NiCuAl in F-43m by PET-OMat-S (machine-learned potential) => elastic modulus C11 114.0 GPa, elastic modulus C12 117.7 GPa, elastic modulus C44 -0.40 GPa